Calculated properties

## chromium titanium hafnium nitride Cr₂Ti₃Hf₂N₇ (R3m, No. 160), C_N center (site 2 of 7), 14.3% C doping
v2-sregTM results
N(E) within ~0.4 eV of E_F: 0.342 states/eV per atom
electron spin polarization in an energy window around E_F: 2.55 %
M_tot per cell: 4.671 μ_B
maximum local spin moment: 2.410 μ_B

## Hf₈C₃N₃ (P-1, No. 2), neutral V_Hf center (site 2 of 5), 28-atom host supercell
hybrid DFT (HSE06) results
N(E) within ~0.4 eV of E_F: 0.299 states/eV per atom

## hafnium zirconium nitride HfZrN (P3m1, No. 156), (11-20) surface, 11.3 Å slab
hybrid DFT (HSE06) results
work function: 3.03 eV

## BeZnS2 (P-4m2), P substituting for S, 1 in 16
DFT (PBEsol) results
substitutional energy: 2.65 eV

## cesium rubidium mercury telluride CsRbHgTe (F-43m, No. 216), Sb_Te center, on 1 of 8 sublattice sites
DFT (PBEsol) results
substitutional energy: 2.31 eV

## AuCu5Sn6 (R-3), (11-20) surface, 3.6 Å film
DFT (PBEsol) results
surface formation energy: 0.76 J/m^2

## Sr2Ir3PtGa4 (P-4m2), neutral Pt-on-Ir antisite (4-fold site), 30-atom cell, from the pure elements
r2SCAN+D3(BJ) results
ΔE_f: -0.64 eV

## CdGeTeO₆ (P312, No. 149), neutral V_O center, 27-atom host supercell
LAK results
calculated largest gap near E_F: 2.305 eV
calculated E_LUMO − E_HOMO: 2.305 eV